First-principles data

At the r2SCAN+SOC level, CdCoO2 (space group P4/mmm) shows a net magnetic moment μ of 0.75 μB per atom.

At the DFT-PBEsol level, Sr2ZnNBi(010) surface (space group P21/m, #11) (8.4 Å film) shows an ionization energy of 3.57 eV.

According to PBEsol+DMFT, a neutral Pd vacancy (12-fold site) in MnPd5Bi (space group P4/mmm) (28-atom cell) has a largest paramagnetic-state d-shell local moment at long times of 4.156 μ_B and a max. d-shell μ_inst of 4.227 μ_B.

According to hybrid DFT (HSE06), the (11-20) surface of MgAs2O6 (space group P-31m) (9.6 Å film) has a calculated smallest direct gap of 4.100 eV.

According to DFT-PBEsol, the (11-20) surface of lithium strontium phosphide (LiSrP) (space group P-6m2, #187) (10.6 Å film) has an electron affinity (EA) of 2.69 eV.

At the hybrid DFT (HSE06) level, the (11-20) surface of indium telluride (In3Te2) (space group R-3m, #166) (4.3 Å film) shows an ionization energy of 4.96 eV.

According to DFT (r2SCAN), a neutral palladium vacancy defect in ScPdZn4 intermetallic (space group F-43m, #216) (24-atom cell) has an avg. 1NN radial relaxation around the defect (+ outward, − inward) of -0.028 angstrom and a maximum change in position of a host atom of 0.113 angstrom.

At the PET-OMat-S+D3(BJ) (machine-learned potential) level, In4S3Se3 (space group Pm, #6) (remark: without LO-TO splitting) shows a highest Γ-point phonon frequency of 338 cm-1.

According to DFT (r2SCAN), InGeTe2 (space group R-3m, #166) has an average volume per atom of 28.3 Å^3/atom.

At the hybrid DFT (HSE06) level, a neutral Ir vacancy in IrB3 (space group P63/mmc) (32-atom cell) shows a density of states N(E) averaged over approximately E_F ± 0.4 eV of 0.231 states/eV per atom.

According to vdW-DF, Ga4AlN2As3 (space group R3m) has a density of states N(E) averaged over approximately E_F ± 0.4 eV of 0.070 states/eV per atom.

At the DFT (LDA) level, SrRhGa6 (space group P4/mmm) shows a density of states N(E) averaged over approximately E_F ± 0.4 eV of 0.348 states/eV per atom.

According to mBEEF, a silver dopant on a mercury site (site 6 of 7) in Hg7Se3Te4 (space group Cm, #8) (1 in 21) (remark: doubtful: it includes the strain energy of another functional's geometry) has a ΔE_sub of 0.47 eV.

At the DFT-PBEsol level, the (10-10) surface of Y3PdAl5 intermetallic (space group P-62m, #189) (6.0 Å film) shows a calculated E_gap of 0.00 eV.

At the DFT-PBEsol level, Sr4Pt2Pd intermetallic (space group R-3m, #166) shows an E_form of -0.61 eV atom⁻¹.

According to DFT (r2SCAN), NaCl-type uranium monoarsenide(001) surface (11.4 Å film) has a calculated E_gap of 0.00 eV. In the lab, bulk UAs (Fm-3m) shows a band gap of 0 eV (a metal, no gap).

At the hybrid DFT (HSE06) level, the (110) surface of hafnium zirconium nitride (HfZr3N4) (space group P4/mmm, #123) (9.1 Å film) shows a calculated E_gap of 0.00 eV.

At the vdW-DF2 level, an indium dopant on a silicon site (5-fold site) in strontium copper silicide (SrCuSi3) (space group I4mm, #107) (1 in 27) shows a ΔE_sub of 0.14 eV.

At the DFT (r2SCAN) level, the (100) surface of strontium magnesium oxide (SrMg2O3) (space group Immm, #71) (6.7 Å film) shows a calculated smallest direct gap of 2.966 eV.

At the DFT (LDA) level, MnP-type RhSb(001) surface (15.8 Å film) shows a density of states N(E) averaged over approximately E_F ± 0.2 eV of 0.430 states/eV per atom.

At the DFT (LDA) level, the (010) surface of rubidium silver tantalum sulfide (Rb2AgTaS4) (space group Fddd, #70) (13.5 Å film) shows an ionization energy of 4.79 eV.

At the r2SCAN-L level, Yb9Si13Ge2 (space group R3, #146) (far pair) (remark: doubtful: it includes the strain energy of another functional's geometry) shows a pairwise interaction energy ΔE_int (positive = repulsive) of 0.018 eV.

At the DFT (r2SCAN) level, neutral vanadium on the tungsten site in vanadium niobium tungsten oxide (VNbW2O10) (space group P4mm, #99) (28-atom cell) shows a calculated largest gap near E_F of 1.561 eV and a calculated HOMO-LUMO gap of 0.000 eV.

According to HSE06+D3(BJ), an arsenic dopant on a sulfur site (site 4 of 4) in vanadium tantalum molybdenum sulfide (V2TaMoS8) (space group Pmm2, #25) (1 in 16) has a density of states N(E) averaged over approximately E_F ± 0.4 eV of 0.144 states/eV per atom, a spin polarization near E_F of 36.98 %, a net spin magnetisation per cell of 2.998 μ_B and a largest single-site spin moment (m_max) of 1.261 μ_B.

According to hybrid DFT (HSE06), the (110) surface of FeRhCoGa intermetallic (space group F-43m, #216) (4.1 Å film) has a calculated E_gap of 0.00 eV.

According to DFT (r2SCAN), a cadmium dopant on a lithium site in lithium lanthanum iron oxide (LiLa2FeO6) (space group R-3, #148) (1 in 4) (remark: not the ground state) has a net spin magnetisation per cell of 11 μ_B and a largest single-site spin moment (m_max) of 2.330 μ_B.

According to MACE-MPA-0 (machine-learned potential), Bi3GaS3Te3 (space group Pm) (remark: doubtful: it includes the strain energy of another functional's geometry) has an E_form of -0.32 eV atom⁻¹.

According to DFT (LDA), a neutral interstitial hydrogen atom in CrAl intermetallic (space group P4/nmm, #129) (32-atom cell) has a density of states N(E) averaged over approximately E_F ± 0.4 eV of 0.544 states/eV per atom.

At the DFT (r2SCAN) level, a vanadium dopant on a molybdenum site in MoCuAl4 intermetallic (space group P4/mmm, #123) (1 in 4) shows a unit cell dimension a of 3.959 angstrom, a c-axis length of 6.555 angstrom, a mean dopant–neighbour distance over the 8 closest atoms of 2.677 angstrom and a change in cell volume per atom of 0.637 %.

According to DFT-PBEsol, a neutral interstitial helium atom in La2Zn5Al3 intermetallic (space group P-4m2, #115) (30-atom cell) has a density of states N(E) averaged over approximately E_F ± 0.4 eV of 0.388 states/eV per atom.

According to PET-OMat-S (machine-learned potential), the neutral barium self-interstitial in Ba4Pd3 intermetallic (space group I-43d, #220) (28-atom cell, Ba-rich) has a formation energy E_f of 1.80 eV.

At the DFT (r2SCAN) level, neutral germanium on the silicon site (site 2 of 5) in Ge2Si5C (space group P3m1, #156) (32-atom cell, from the pure elements) shows a formation energy E_f of 0.08 eV.